DFT results

r²SCAN+rVV10 with PBEsol's Born charges and ε∞ run on Ba₃Ti₂O₇ (Ruddlesden-Popper), stress-free, space group Fmm2, the ideal Ruddlesden-Popper cell's axes a ≤ b, single domain at 0 K and fixed strain (remark: this method missed its lab check; functionals disagree on how polar it is; seems to include a switch that may be irreversible; the cell is polar, so this may be a frozen ferroelectric's response) finished: permittivity between fields of ±1 MV/cm (along b) = 215, polarization induced by 1 MV/cm (along b, in the stiffer sense) = 4.03 μC/cm², energy density stored at 1 MV/cm (along b, in the stiffer sense) = 1.88 J/cm³, polarization induced by 1 MV/cm (along b, in the softer sense) = 33.95 μC/cm², energy density stored at 1 MV/cm (along b, in the softer sense) = 2.64 J/cm³
ωB97X-D3(BJ) run on gas-phase oxidative-addition pathway from Pt(PF₃)₃ + H₂O to PtH(OH)(PF₃)₃ (remark: a species has a lower, rearranged form) finished: O-H distance (broken bond, in the product) = 3.66 Å, O-H Mayer bond order (broken bond, in the product) = 0.10, Pt-O distance (new bond in the product) = 2.09 Å, Pt-O Mayer bond order (new bond in the product) = 0.60, Pt-H distance (new bond in the product) = 1.58 Å, Pt-H Mayer bond order (new bond in the product) = 0.81